* a-InZnO (In:Zn = 1:3), O atom (bonded to 1 In and 3 Zn; 3.34 Å from the defect) at an O vacancy holding one H (charge +1; as H on metal; the missing O was bonded to 4 Zn; nearest metals Zn at 1.9 Å, Zn at 2.0 Å, Zn at 2.0 Å, Zn at 3.0 Å and Zn at 3.5 Å): LAK on r2SCAN geometries (remark: such values missed their lab check; a learned potential made the glass) quadrupole coupling C_Q of ¹⁷O -1.88 MHz
* La in place of Hf at the 180° domain wall on (010) in polar orthorhombic (Pca21) HfO2, with the tetragonal pattern kept and the polar layers in register, at -2% biaxial strain across the polar axis, charge -1, defect at (0, 0, 0) of the non-polar parent's cell, one defect per 52 Å² of wall: HSE06 on r2SCAN+rVV10 geometries (remark: not checked against measurements; the wall slides freely from some places; uncorrected for its images' field, which can attract the wall) binding energy to the wall (positive if they attract) 0.347 eV